- regular Ge-Ge bond with an additional O atom near the interface of GeO2 on Ge(001) after nitridation of the GeO2, 1.1 Å into the Ge from interface 2: HSE06 (remark: one site in one model; a metastable level; its rebonding leaves an atom further out short of a bond; this method missed its lab check) (+2/+1) charge transition level above the Ge VBM 0.33 eV